Simulation summary

Calculations on SrRuO3 [C2/m] (at 300 K) with DFT-r2SCAN yield a frequency below which heat is carried (50%) of 79 cm-1 and a frequency below which heat is carried (90%) of 216 cm-1.

Calculations on VP4 (vanadium tetraphosphide) [C2/c] (at 600 kelvin) with DFT-r2SCAN yield a frequency below which heat is carried (50%) of 102 cm-1 and a frequency below which heat is carried (90%) of 232 cm-1.